DFT results

Ca$_2$YRuO$_6$ (P2$_1$/c) | r2SCAN | single-crystal elastic constant C44 75.5 GPa | single-crystal elastic constant C55 58.7 GPa | single-crystal elastic constant C66 93.8 GPa | single-crystal elastic constant C15 -2.4 GPa | single-crystal elastic constant C25 13.2 GPa | single-crystal elastic constant C35 -11.8 GPa
PdSn$_4$ (Ccce) | r2SCAN | single-crystal elastic constant C44 19.7 GPa | single-crystal elastic constant C55 33.1 GPa | single-crystal elastic constant C66 24.8 GPa